First-principles data

HP3-SiS2 (+0.8% isotropic strain within the (001) plane) was studied in revPBE+D3(BJ) (remark: doubtful: it relaxed to a cell whose proportions differ from the given one's by over 8%), where its E(ε) − E(0) equals 0.201 meV/atom and its mean in-plane stress σ∥ (positive = tensile) equals 0.200 GPa. KLiBi2O6 (space group R32) (uniaxial [1-100] strain of -1%) was studied in PBEsol, where its cell volume per atom equals 14 Å³/atom. ScCu4Al8 (space group I4/mmm) was studied in r²SCAN, where its density of states N(E) averaged over approximately EF ± 0.4 eV equals 0.257 states/eV per atom. Within PBEsol, Al2O2Se (space group I4/mmm) is found to have a ρ of 4.468 g/cm3, a ⟨dNN⟩ of 2.125 Å, a lattice constant a of 3.422 Å, a cell parameter along the c axis of 10.47 Å and a mean bond length between the Al site and its 4 nearest neighbours of 1.905 Å. Nb2AsP (space group Cm) was studied in PET-OMAD-S (machine-learned potential), where its G_VRH equals 85.39 GPa and its Hill Young's modulus EH equals 218.8 GPa. In3AlGa2As6 (space group P31m) was studied in B3LYP, where its computed lowest direct band-gap energy E_dir equals 1.035 eV. Within PBEsol, CsCl-type SiRu (space group Pm-3m) is found to have a K0 of 277 GPa. FePd6Ag (space group P4/mmm) was studied in EAM (force field), where its frequency of the lowest Γ-point optical mode (negative values denote imaginary frequencies) equals 94.66 cm⁻¹.